Computed values

Formula	System	Theory	Isotropic ¹¹B hyperfine coupling a [MHz]	Axial ¹¹B hyperfine coupling b (A∥ = a + 2b) [MHz]	Quadrupole coupling eQVzz/h of ¹¹B [MHz]	Net spin on the atom (in its Voronoi cell) [electrons]
cubic boron nitride	V_N-C_B pair, charge +1, spin 1/2, about C3v symmetry, nucleus: B with 4 N at 1.56 to 1.57 Å, 5.25 Å from the atom with the most spin, mean of 3 alike	DD-PBE0 on HSE06 geometries	2.75	0.53	0.24	0.004